Simulation summary

1. CoPt3Ni2 (C2/m), (100) surface, 12.9 Å film: r2SCAN+rVV10 surface energy 2.05 J/m²
2. (100)-oriented Ni2ZrGe2 surface (I4/mmm, #139), d_slab = 5.7 Å: r2SCAN surface energy 1.97 J/m²
3. (110)-oriented SrCaAuAg surface (F-43m, #216), d_slab = 10.5 Å: HSE06 (remark: doubtful: it includes the strain energy of another functional's geometry) surface energy 0.47 J/m²
4. (100)-oriented SrAg5Se4 surface (Immm, #71), d_slab = 8.4 Å: PBEsol surface energy 0.45 J/m²